rhombohedral Ga5NAs3P (R3m)
functional: PET-OMat-S (machine-learned potential)
bulk modulus B_0: 70 GPa

orthorhombic Sc4BiSe3 (Pmmm)
functional: MACE-MPA-0 (machine-learned potential)
lowest ω_opt(Γ) (< 0 if imaginary): 18.75 cm-1

trigonal Al4NPAs2 (P3m1)
functional: HSE06
calculated lowest direct band-gap energy E_dir: 0.530 eV

cubic TiMnCo4 (F-43m), -1.5% (001) biaxial strain
functional: PBEsol
density ρ: 8.193 g/cc
mean NN distance: 2.403 angstrom
shortest Co nearest-neighbour distance: 2.266 angstrom
distance from Co to its farthest first-shell neighbor: 2.315 angstrom
perpendicular strain ε_⊥ along the (001) normal: 1.469 %